Simulation summary

compound	space group	case	method	theoretical band gap E_g [eV]
carbon dioxide (CO2)	Pbcn, No. 60	-0.75% equibiaxial strain in (100)	HSE06+D3	8.36
LuGaH4F2	I4/mmm, No. 139	-	HSE06	3.27
Li8Pb	I4/mmm, No. 139	-	HSE06	0.00
NiPtCu6	P4/mmm	-	vdW-DF-cx	0.00